Simulation summary

CaLaV3O7 (space group P2_1) by DFT (r2SCAN) -> largest spin moment on one atom 1.860 μB
K4NiAs2 (space group Cmcm) by DFT-PBE -> largest spin moment on one atom 0.890 μB
Sr2HfMnO6 (space group P4/mmm), biaxial ε∥ = +2.4%, (001) plane by DFT-PBEsol (remark: not the ground state) -> largest spin moment on one atom 2.756 μB, mean in-plane stress, positive in tension 8.079 GPa
NiBr2, sheet by hybrid DFT (HSE06) -> largest spin moment on one atom 1.592 μB
NaFeHfO4 (space group Pmc2_1) by PBE+U -> largest spin moment on one atom 4.310 μB
GeCo (space group Pm-3m), spins alternating (111) planes by DFT-PBEsol -> largest spin moment on one atom 0.000 μB
GdYbAl2O6 (space group P-3m1), P = 2.5 GPa by r²SCAN+rVV10 (remark: 4f moments left out) -> largest spin moment on one atom 6.740 μB
Ni3Ga2VO8 (space group R-3m) by DFT (r2SCAN) -> largest spin moment on one atom 1.650 μB
BaAgNi2F7 (space group Imma) by DFT (r2SCAN) -> largest spin moment on one atom 1.760 μB
NiCu2 (space group Fm-3m), at the lattice parameters of NiPt2 by DFT (r2SCAN) -> largest spin moment on one atom 0.000 μB
La3Ni4Sn4 (space group Immm) by DFT-PBE -> largest spin moment on one atom 0.000 μB
La2FeAlO6 (space group P4/mmm) by DFT (r2SCAN) (remark: doubtful) -> largest spin moment on one atom 3.445 μB
Bi2FeAlO6 (space group R3) by PBE0 -> largest spin moment on one atom 4.195 μB
Nb2MnRu5C2 (space group P4/mbm) by DFT-PBE -> largest spin moment on one atom 3.390 μB
CdCl2-type CoCl2 (space group R-3m) by hybrid DFT (HSE06) -> largest spin moment on one atom 2.668 μB [measured: ordered moment = 3.1 μB (rhombohedral, for Co, neutron diffraction)]
Cr7Zn6Ge2 (space group Fd-3m) by DFT-PBE -> largest spin moment on one atom 3.150 μB